Calculated properties

Zr3ZnC (space group Pm-3m) | r2SCAN-L | D(E) averaged from about 0.2 eV below to about 0.2 eV above EF: 0.503 states/eV per atom